Simulation summary

ordered Zr$_{0.5}$Ti$_{1.5}$Mn (space group P4/mmm, no. 123), substitutional vanadium impurity at the manganese site, 1 in 8 by r2SCAN → substitution energy 0.16 eV
Hf$_2$InTe$_4$ (space group P2/m, no. 10), $\mathrm{Ti_{Hf}}$ (site 1 of 2), 1 in 8 by vdW-DF-C09 (remark: doubtful: it includes the strain energy of another functional's geometry) → substitution energy 0.31 eV
NaInGe (space group F-43m), Hg substituting for Na, 1 in 8 by r2SCAN-L (remark: doubtful: it includes the strain energy of another functional's geometry) → substitution energy 1.59 eV
Ti$_2$IrAl$_3$ (space group P6$_3$/mmc, no. 194), $\mathrm{Ag_{Ir}}$, 1 in 6 by AM05 (remark: doubtful: it includes the strain energy of another functional's geometry) → substitution energy 1.86 eV
cubic tantalum monocarbide, $\mathrm{Si_{C}}$, 1 in 27 by PET-MAD-S 1.6 (machine-learned potential) → substitution energy 3.03 eV
Nb$_3$Au (space group Pm$\bar{3}$n, no. 223), $\mathrm{Ca_{Au}}$, 1 in 8 by BEEF-vdW (remark: doubtful: it includes the strain energy of another functional's geometry) → substitution energy 3.16 eV
Y2Co3AlGe4 (space group P-4m2), In substituting for Al, 1 in 4 by r2SCAN (remark: doubtful: the cells may be in different spin or electronic states, so their differences needn't come from the stated change) → substitution energy 0.61 eV
D019 MoIr$_3$, $\mathrm{Pt_{Ir}}$, 1 in 18 by OFR2 (remark: doubtful: it includes the strain energy of another functional's geometry) → substitution energy 0.35 eV
TaIr (space group Pmma, #51), Bi on the Ir site (site 2 of 2), sublattice concentration 1/12 by PET-OMat-S (machine-learned potential) → substitution energy 3.42 eV
Pb$_3$Zr$_2$TiO$_9$ (space group Amm2, no. 38), $\mathrm{Ta_{Zr}}$, 1 in 4 by OFR2 (remark: doubtful: it includes the strain energy of another functional's geometry) → substitution energy 1.95 eV
HfTa$_2$Nb$_3$C$_6$ (space group P3m1, no. 156), $\mathrm{Ge_{C}}$ (site 5 of 6), 1 in 24 by PBEsol → substitution energy 3.45 eV
Sc$_3$CuZn$_3$Si$_2$ (space group P31m, no. 157), $\mathrm{Ga_{Si}}$, 1 in 6 by PET-MAD-S 1.6 (machine-learned potential) → substitution energy 0.31 eV